First-principles data

Pd3Co4 (space group R-3m) was studied in SevenNet-l3i5 (machine-learned potential), where its C44 equals 54.94 GPa, its ν (Hill average) equals 0.314, its longitudinal wave speed cL in a polycrystal equals 4.866 km s⁻¹, its transverse wave speed cT in a polycrystalline solid equals 2.533 km s⁻¹ and its Debye characteristic temperature from elastic data equals 358.6 K.